First-principles data

Crystal & Symmetry & System & Functional & Remark & Result \\
\hline
low-density non-crystalline SiO2 & - & one CO2 molecule, at one cell's bottleneck, in a ring of 9 Si and 9 O atoms, centred 2.34 Å from the nearest atom of the undisturbed glass, closest contact C to O 2.56 Å & r2SCAN on r2SCAN+rVV10 geometries & not checked against measurements; the glass is a bond-switching model & E_TS − E_gas for permeation (TS: highest point of the easiest path through the glass, gas: free-gas reference state) 0.65 eV; overall diffusion barrier along the optimal minimum-energy path (MEP) through the glass, referenced to the lowest-energy site 0.82 eV \\
Σ13 (111) twist grain boundary in diamond-cubic Si & - & - & r²SCAN & not checked against measurements; the cut leaves faces that lie above the crystal's plain ones & interfacial work of separation 2.68 J/m2 \\
adsorbate-free Mo(110) & - & C atom (bonded to H and 2 C, and to Mo of the surface; C-C 1.43 to 1.46 Å, C-surface Mo 2.21 Å; one of 3 alike) of intact adsorbed benzene, coverage 0.89 per nm² & r2SCAN on r2SCAN+rVV10 geometries & - & ground-state Bader charge of C -0.15 e; q_Bader(C) with the core hole (hole charge included) -1.29 e; number of electrons gained by the adsorbate on core-hole formation from Bader analysis, which overestimates the charge transfer 0.86 \\
CaAuGa & Pnma & r2SCAN structure, axes b < a < c & r2SCAN + spin-orbit coupling & - & G/A (ballistic) across (111) 0.395 ×10¹⁵ S/m² \\
cyclo[C(CH3)CH2CH2CH2CH](ads) on Ir(111) & - & - & rev-vdW-DF2 & - & d(C_ads–Ir_surf), shortest 2.15 Å; longest C–C bond in the adsorbed species 1.55 Å \\
one V atom on free-standing monolayer 1T-SnS2 with two S vacancies, one in each face and as close as they can be & - & - & r2SCAN+rVV10 & not checked against measurements; may not be converged; assumes that the spin changes freely; a lower state that displaces an atom of the sheet isn't counted & out-of-plane migration barrier through the layer, starting at the deepest site 1.55 eV \\
Pd2Si (palladium silicide) & P-62m & H_i diffusion, at the highest saddle for diffusion within the (001) plane, H next to 3 Pd and 2 Si & r²SCAN & - & q_Bader(H) -0.16 e; hydrogen atomic volume V from Bader partitioning 3.4 Å3 \\
gaseous MoO(OH)⁻ & - & triplet, anion of: hydroxooxomolybdenum & r2SCAN-D4//ωB97X-D3(BJ) & the singlet is spin-contaminated, so the true gap is probably about twice this & singlet–triplet electronic energy gap (E_S − E_T) 0.12 eV \\
an isolated pair of neutral Zn and Au atoms & - & lowest electronic state found, head-on collision, by centre-of-mass energy & scalar-relativistic PBE0 & not checked against measurements & r_min at 1000 eV 0.667 Å; r_min at 3000 eV 0.4924 Å \\
reactant adduct in the vapor-phase ligand-exchange step TaCl5 + Al(C2H5)3 → Ta(C2H5)Cl4 + Al(C2H5)2Cl & - & singlet & ωB97X-D3(BJ) & - & entropy difference ΔS vs. free reactants (298 K, 1 bar) -183.4 J/(mol K); r(Ta-H) for the shorter additional inter-reactant bond 2.26 Å; MBO(Ta–H) for the shorter additional inter-reactant bond 0.13; length of the longer additional bond between the reactants (Ta-H) 2.27 Å; MBO(Ta–H) for the longer additional inter-reactant bond 0.13; Hirshfeld group charge Q of the atoms originating from the first reactant 0.09 e \\
cesium–lutetium neutral-atom pair in isolation & - & lowest electronic state found, positive if the Lu end is positive & scalar-relativistic r2SCAN & - & dipole moment at a separation of 0.4 Å 0.66 D; dipole moment at a separation of 0.45 Å 3.81 D; dipole moment at a separation of 0.5 Å 6.78 D; dipole moment at a separation of 0.6 Å 0.38 D; dipole moment at a separation of 0.7 Å -4.23 D; dipole moment at a separation of 0.8 Å -4.69 D \\
a-InGaZnO4 model prepared by cooling at 3 K/ps & - & Zn atom (bonded to 4 O; 2.37 Å from the defect) at interstitial H (charge +1; as a hydroxyl; nearest metals Zn at 2.4 Å, Zn at 2.4 Å, In at 2.6 Å, Zn at 2.7 Å and In at 2.9 Å) & r²SCAN & such values missed their lab check; a learned potential made the glass & nuclear quadrupole coupling constant C_Q of ⁶⁷Zn -12.6 MHz; quadrupolar asymmetry 0.36 \\
gaseous GaF2I & - & name: difluoroiodogallium & ωB97M-V without VV10//ωB97X-D3(BJ) & not checked against measurements & mean static electronic polarisability 8.74 Å3 \\
gas-phase ion-pair formation e⁻ + BCl2(OEt) → BCl(OEt)⁺ + Cl⁻ + e⁻ & - & - & PBE0-D3(BJ)//ωB97X-D3(BJ) & not checked against measurements & thermodynamic threshold energy at 0 K 8.05 eV \\
amorphous gallium-zinc oxide (2:1 Ga:Zn) & - & O atom (bonded to 2 Ga and 2 Zn at 1.90 to 2.12 Å), defect-free, quenched sample 1 & r2SCAN with semicore states & such values missed their lab check; a learned potential made the glass & ¹⁷O quadrupole coupling constant (C_Q) -2.31 MHz \\
HfI4 adsorbed on an amorphous Si2N2O surface terminated with 1.7 NH2, 3.4 OH and 3.4 NH groups per nm² & - & coverage 0.85 per nm², intact & RPBE-D3//r2SCAN+rVV10 & not checked against measurements; one small patch, and a learned potential made the glass; the surface is metastable, as it has a lower form; a bond of the surface opens & energy of adsorption, negative when adsorption is favorable -1.45 eV \\
gas-phase reaction Al(CH3CH(CH2)CH3)2(CH2CHCH2) → Al(CH3CH(CH2)CH3)(CH2CHCH2)(CH3) + CH3CHCH2 & - & - & ωB97M(2)//PBE0-D3(BJ) & not checked against measurements & reaction enthalpy at 298 K 78.0 kJ mol⁻¹ \\
zinc-blende indium(III) phosphide & - & Au-on-In substitution, neutral, 2 unpaired electrons & PBEsol (partly with r2SCAN force constants) + T-matrix and Boltzmann transport & the same calculation in r2SCAN missed its lab check; leaves out scattering by the defect's spin or reorientation; rough, as it's largely extrapolated to long waves; from a small supercell, whose images affect the defect strongly; sensitive to a small gap between the defect's levels & lattice thermal conductivity at 300 K for a defect concentration of 1 × 10²¹ cm⁻³ 4.66 W/mK \\
clean tungsten (110) surface & - & reaction HfCl4 → HfCl3* + Cl* at a full inhibitor layer of iodoethane (bound by EtI → C2H4* + I* + ½ H2; 2.7 per nm²), less one molecule per cell,, 1.48 nm² cell, gas at 10 Pa & transition-state theory on rev-vdW-DF2//r2SCAN+rVV10 & not checked against measurements; a lower path may exist; from a constrained structure, not a true saddle; the inhibitors move aside, over an unknown barrier; the reference layer relaxed to a lower form; the top may be a constrained point on the way into the layer; with estimated vibrations & log10 of the site-normalised net rate (s⁻¹) at 150 °C, parallel reactions not considered -1.1; log10 of the site-normalised net rate (s⁻¹) at 250 °C, parallel reactions not considered 1.6; log10 of the site-normalised net rate (s⁻¹) at 350 °C, parallel reactions not considered 1.0 \\
anatase TiO2 & I41/amd & interstitial Co & HSE & a lower state may be missing; less sure for a partly filled d or f shell; a charge may not be stable; an unsure finite-size correction; the host's gap is unsure; this method missed its lab check & transition level ε(+5/+4) measured from the VBM 0.17 eV; transition level ε(+5/+4) measured down from the CBM 3.51 eV \\
gas-phase reaction Al(CH3)3 + cyclo[NHSiH2NHSiH2] → Al(NHSiH2NHSiH2CH3)(CH3)2 & - & second reactant: a molecular model of a silazane ring of two Si; surface modeled: silicon nitride & CCSD(T)//ωB97X-D3(BJ) & not checked against measurements; the new group bends back onto the metal, which a surface may not allow; a structure keeps a stray imaginary mode & enthalpy of reaction at 298 K -166.4 kJ mol⁻¹ \\
BuOH adsorbed on Si0.5Ge0.5(100)-(2×1), with one H on each dimer atom & - & coverage 0.82 per nm², intact & rev-vdW-DF2//r2SCAN+rVV10 & not checked against measurements; one random arrangement of the alloy & energy of adsorption, negative when adsorption is favorable -0.39 eV \\
a-Al2O3 slab with 7.2 surface OH per nm² & - & reaction O-[C4H12NSi]* + MoF6 → O-MoF5* + [C4H12NSi]F at a full inhibitor layer of bis(dimethylamino)dimethylsilane (bound by SiMe2(NMe2)2 + H* → SiC4H12N* + C2H7N; 1.8 per nm²), less one molecule per cell,, 1.11 nm² cell, gas at 10 Pa & transition-state theory on rev-vdW-DF2//r2SCAN+rVV10 & not checked against measurements; from a constrained structure, not a true saddle; one patch of a glass that a learned potential made; the slab has a lower form; with estimated vibrations & log10(k/s⁻¹) from the adsorbed state at 400 °C 5.6 \\
amorphous indium-gallium oxide (1:1 In:Ga) & - & O atom (bonded to 2 In and 1 Ga; 3.06 Å from the defect) at interstitial H (charge -1; as a hydroxyl; nearest metals Ga at 2.4 Å, In at 2.6 Å, In at 2.7 Å, Ga at 2.8 Å and Ga at 2.9 Å) & r²SCAN & not checked against measurements; a learned potential made the glass; the structure isn't a minimum in HSE06; metals trap two of the electrons, and in HSE06 such forms are almost never as stable as charge +1; includes a lasting rearrangement of the glass; without the cell's charged background, about 0.2 eV higher per unit of positive charge; with the core hole its sign may differ & initial-state O 1s core-level binding energy shift relative to the O average in the defect-free film 0.43 eV; initial-state O 1s core-level shift (CLS) from the same atom's binding energy in the pristine structure 0.60 eV \\